Calculated properties

bare α-quartz SiO2(0001), closed by siloxane bridges, reaction N2H4 → NHNH2* + H* (dissociative adsorption), 1.44 nm² cell; HSE06-D3(BJ)//r2SCAN+rVV10 (remark: one edge is a state of the slab's back; the saddle covers only part of the step; the saddle may be that of another motion); theoretical band gap of the thin slab at the transition state (surface states included) 4.88 eV
hydrogen-passivated Si(100)-2×1 surface with one hydrogen atom on each dimer atom, etch step (*Si)2(*SiH)SiF + HF(g) + H2O(g) → (*Si)(*SiH)SiF2 + *SiH + H2O(g) (HF breaking the Si-Si back bond, with H2O as the proton's relay; doped with P; P in place of a subsurface Si, two bonds from the site), A_cell = 1.18 nm²; r2SCAN+rVV10 (remark: its k-points omit Γ, so the gap may be too wide); theoretical thin-slab band gap including surface states at the transition state 0.71 eV
non-crystalline Si3N4 with surface concentrations [NH2] = 4.3 nm⁻² and [NH] = 4.3 nm⁻², etch step (*N)SiF3 + HF(g) + H2O(g) → *NH + H2O(g) + SiF4(g) (HF breaking the last Si-N back bond, with H2O as the proton's relay; once the site has reacted with 2 HF), at the silicon atom originally bound to fluorine at 1.57, 1.58 and 1.59 Å and to nitrogen at 1.68 Å, with the 1.68 Å bond being cleaved, 1.16 nm² slab model; HSE06-D3(BJ)//r2SCAN+rVV10 (remark: its edge-sharing tetrahedra may be unusually reactive; one patch of a glass that a learned potential made; one site of one small amorphous model; the reference surface relaxed to a lower form; the surface is metastable, as it has a lower form); theoretical E_LUMO − E_HOMO of the reacted thin slab (surface states counted, any gas product removed) 4.64 eV; highest occupied eigenvalue of the reacted slab, referenced to the vacuum level, with no gas-phase products present -5.45 eV; position of the slab's lowest empty electronic level after the step and loss of any gaseous product (vacuum level set to zero) -0.80 eV
fluorinated bixbyite Y2O3(111), with 9.3 F per nm², etch step *YF2 + *O + HF(g) + HF(g) → *YF2-F + *O-H + HF(g) (HF splitting its H-F bond over YF2 and O, with a second HF as the proton's relay), at a site with one Y that starts bonded to O at 2.20, O at 2.22, O at 2.28, O at 2.33, F at 2.29 and F at 2.38 Å, 1.94 nm² cell; r2SCAN+rVV10 (remark: one edge is a state of the slab's back; the surface has many forms, and lower ones may exist); theoretical HOMO–LUMO gap of the thin slab before the step, including surface states 3.57 eV; theoretical E_LUMO − E_HOMO of the reacted thin slab (surface states counted, any gas product removed) 3.56 eV
hydroxylated α-Al2O3(0001), with 15.3 bridging OH per nm², reaction O-AlH2(NMe3)* + H2O → O-AlH(OH)(NMe3)* + H2 (co-reactant's ligand exchange; following O-H* + AlH3(NMe3) → O-AlH2(NMe3)* + H2; the grafted Al is bonded to one O and one OH of the surface), A_cell = 1.37 nm²; HSE06-D3(BJ)//r2SCAN+rVV10; theoretical HOMO–LUMO gap of the thin slab before reaction (including surface states) 5.66 eV; top of the slab's occupied states referenced to vacuum before the step -6.30 eV; slab LUMO energy relative to vacuum before the reaction step -0.64 eV; theoretical band gap of the thin slab at the transition state (surface states included) 5.21 eV; theoretical thin-slab band gap with surface states for the product surface after any gaseous product has desorbed 5.04 eV; position of the slab's highest filled level on the vacuum scale following the reaction and release of any volatile product -5.72 eV
bromine-passivated Ge(100)-2×1 surface with one bromine atom on each dimer atom, etch step (*Ge)2(*GeBr)GeBr + Br2(g) → (*Ge)(*GeBr)GeBr2 + *GeBr (Br2 breaking the Ge-Ge back bond), A_cell = 1.28 nm²; r2SCAN+rVV10 (remark: its k-points omit Γ, so the gap may be too wide); theoretical HOMO–LUMO gap of the thin slab before the step, including surface states 1.26 eV; theoretical E_LUMO − E_HOMO of the reacted thin slab (surface states counted, any gas product removed) 1.14 eV
pristine AlN(10-10), etch step *AlCl + HCl(g) → *AlCl-Cl + H (on 1 N), where Cl is shared with Al (HCl splitting its H-Cl bond; once the site has reacted with 1 HCl), A_cell = 0.93 nm²; HSE06-D3(BJ)//r2SCAN+rVV10 (remark: the molecule first splits at other atoms; the saddle covers only a later part of the step); theoretical thin-slab band gap including surface states at the transition state 3.47 eV
monoclinic-phase ZrO2(-111) after fluorination, 18.0 F·nm⁻², etch step HCl(g) → Cl (on 1 Zr) + H (on 1 O), with the surface's Zr-F, Zr-F and Zr-F formed, and F-Zr, Zr-F and Zr-F parted (HCl splitting its H-Cl bond, starting over Zr and O), A_cell = 1.33 nm²; HSE06-D3(BJ)//r2SCAN+rVV10 (remark: the saddle covers only a later part of the step; the surface is metastable, as it has a lower form); theoretical thin-slab band gap including surface states at the transition state 5.00 eV
C(100)-(2×1) diamond surface bearing two H per surface dimer, one on each atom, etch step (*C)CH3 → *CH + CH2(g) (CH2 leaving; once the site has reacted with 2 H2), A_cell = 1.01 nm²; r2SCAN+rVV10 (remark: its k-points omit Γ, so the gap may be too wide); theoretical HOMO–LUMO gap of the thin slab before the step, including surface states 4.22 eV
GaN(10-10), with one F on each top Ga and one H on each top N, etch step *GaF + HF(g) → *GaF-F + H (on 1 N) (HF splitting its H-F bond), 0.99 nm² cell; HSE06-D3(BJ)//r2SCAN+rVV10; theoretical HOMO–LUMO gap of the thin slab before the step, including surface states 3.85 eV; highest occupied orbital energy of the initial slab on the absolute vacuum scale -8.71 eV; lowest unoccupied level of the slab relative to the vacuum level before reaction -4.86 eV; theoretical thin-slab band gap including surface states with the products adsorbed 3.86 eV